| formula | space group | case | theory | remark | E_vac − E_CBM [eV] |
|---|---|---|---|---|---|
| Sc3AsTe3 | P21/m | (010) surface, 7.9 Å film | DFT-HSE06 | doubtful: this k-mesh is coarse for a metal | 4.27 |
| tin mercury sulfide (SnHgS₂) | R3̄m | (112̄0) face, 7.3 Å film | DFT-r2SCAN | - | 4.01 |